First-principles data

Formula	Space group	Method	Formation energy per atom [eV/atom]
Ti6In2Si	P-62m	r2SCAN	-0.3
Rb3HI2	P-3m1	r²SCAN+rVV10	-1.2
NaLa6OsI12	#148	r²SCAN+rVV10	-1.6
Y2Pt2Sn	#127	r2SCAN	-1.2
Ba4LaNb3O12	#42	r2SCAN	-3.1
Ga(SeH)Se	#33	r2SCAN	-0.4
SrSbO2Cl	Cmcm	r2SCAN	-2.3
SrZn3Al2	#191	r2SCAN	-0.2
Ti8CO3	#12	r2SCAN	-1.7
Hf4C2AsP	#187	r2SCAN	-1.2
ScNi3P2	#12	r2SCAN	-1.0
Hf3VPd12	#123	r2SCAN	-0.7